formula; symmetry; system; functional; result
D022 TaAl3; I4/mmm; Re substituting for Al (site 1 of 2), 1 in 27; r2SCAN meta-GGA; "unit-cell parameter a 3.844 Å; unit cell dimension c 8.495 Å; average nearest-neighbor distance at the 12-coordinate dopant site 2.790 Å; relative change in volume per atom 0.299 %"
tetragonal PdPtAuZn; I4/mmm; -; SG4; density of states N(E) averaged over approximately EF ± 0.4 eV 0.391 states/eV per atom